Computed values

a-Si2N2O with NH2, OH and NH surface densities of 1.7, 3.4 and 3.4 nm⁻², reaction O-H* + GeCl4 → O-GeCl3* + HCl, simulation cell cross-section 1.18 nm²
functional: optB88-vdW//r²SCAN+rVV10
remark: r2SCAN+rVV10 missed its lab check on barriers; includes a surface proton's move; its edge-sharing tetrahedra may be unusually reactive; one patch of a glass that a learned potential made; the slab has a lower form
activation barrier from the adsorbed state: 0.75 eV

elementary step Ti(NH)F3* → TiF3* + NH* on TiN(100) with mixed N/Ti termination
functional: harmonic transition-state theory on optB88-vdW//rev-vdW-DF2
remark: the same calculation in rev-vdW-DF2 missed its lab check on barriers
log10 of the forward rate constant in s⁻¹ at 200 °C: -13.9
log10 of the forward rate constant in s⁻¹ at 300 °C: -9.1
log10 of the forward rate constant in s⁻¹ at 400 °C: -5.7
log10 of the reverse rate coefficient in s⁻¹ per surface site at 300 °C, for unit coverages of the reacting species: 7.5

hydroxylated monoclinic ZrO2(-111), with 2.3 terminal OH, 2.3 bridging OH and 2.3 H2O per nm², reaction O-H* + SiMe3(NMe2) → O-SiMe3* + HNMe2 (first ligand exchange), slab area 1.33 nm² per cell
functional: RPBE//r²SCAN+rVV10
remark: r2SCAN+rVV10 missed its lab check on barriers
activation energy from the adsorbed state: 0.60 eV
transition-state energy relative to the separated reactants: 1.09 eV
backward activation energy from the adsorbed product complex: 0.78 eV
overall energy barrier including desorption (largest rise from any state to a subsequent one): 1.27 eV

bare W(110) substrate, ordered monolayer of the thiol C12H26S (R-SH → RS* + ½ H2, R = dodecyl), 3.54 molecules per square nanometre, with 1 in the computational cell
functional: optB88-vdW on rev-vdW-DF2 geometries
remark: not checked against measurements; noisy by about 0.05 eV
substrate workfunction (WF) before SAM deposition: 5.06 eV

LaAlO3 (amorphous), reaction La-O + HF → La-F + H-O of one molecule with one La-O bond, at one 2.5 Å bond picked as typical, with the attacked La bonded to 8 O, and the leaving O to 1 Al and 3 La at angles of 92°, 98° and 104° to the bond, in the product
functional: r²SCAN+rVV10
remark: a learned potential made the glass; other bonds change too; the molecule falls apart with no barrier
attacked-La Bader charge: 2.16 e
Bader charge on the leaving O atom: -1.46 e
Bader charge of the molecule-derived F: -0.82 e
Bader charge of the transferred hydrogen: 0.60 e

isolated neutral Cu–Hg diatomic system, lowest unrestricted SCF solution located
functional: scalar-relativistic LDA
remark: unlike r2SCAN's
N↑ − N↓ at 1 Å separation: 1

isolated neutral Ca–Sn diatomic system, Sn → Ca (at rest), vs. E_lab, classical scattering on the repulsive part of V(r), lowest state found
functional: scalar-relativistic r²SCAN
remark: not checked against measurements
Sn at 396 eV: 701 eV Å²
Sn at 1189 eV: 1240 eV Å²
Sn at 3962 eV: 2120 eV Å²
Sn at 11886 eV: 3170 eV Å²

non-crystalline Si3N4 with 4.3 surface NH2 and 4.3 surface NH per square nanometer, 1-hexyne adsorbed, simulation cell cross-section 1.16 nm²
functional: rev-vdW-DF2//r²SCAN+rVV10
remark: not checked against measurements; one patch of a glass that a learned potential made; the slab has a lower form
energy change on adsorption of the intact molecule (negative if bound): -0.71 eV

180° ferroelectric domain wall lying in the (21-30) plane of wurtzite MgTe, IDB* inversion domain boundary, kinks every 2½ unit cells, wall step by motion of these kinks, biaxial strain of -3% normal to the c axis
functional: HSE06 on r²SCAN+rVV10 geometries
remark: not checked against measurements; small changes of the gap are unreliable
computed energy gap (of a single domain, on the supercell's k-mesh): 3.27 eV
computed energy gap (with the walls, on the supercell's k-mesh): 3.31 eV
VBM position relative to the single-domain VBM: 0.00 eV
conduction band minimum relative to that of a single domain: 0.04 eV

otherwise clean Si(001)-2×1, reaction SiH2* → SiH* + H* (decomposition of an adsorbed fragment; the group's H moves to a surface Si atom that is two bonds from its site) bridging the two atoms of one dimer (Ge and Ge), 2.36 nm² cell
functional: r²SCAN+rVV10
remark: this method missed its lab check on barriers; the path was followed in a higher electronic state
activation energy Ea: 1.04 eV
reverse reaction barrier: 1.05 eV

gaseous SiHBrI2, name: bromodiiodosilane
functional: ωB97M-V//ωB97X-D3(BJ)
vertical ionization potential: 9.68 eV

diamond-cubic Ge (Fd-3m), V_Ge–V_Ge complex, at the measured lattice, charge -1, spin 1/2, about Cs symmetry, nucleus: Ge with 4 Ge at 2.45 to 2.50 Å, 2.5 Å from the atom with the most spin, mean of 2 alike, the higher in isotropic coupling's size of 2 such
functional: HSE
remark: this charge is never the stable one; may be spin-contaminated; the isotropic part lacks core polarization
⁷³Ge isotropic HF parameter a: -16.8 MHz
uniaxial part (A∥ − A_iso)/2 of the Ge-73 hyperfine tensor: -2.85 MHz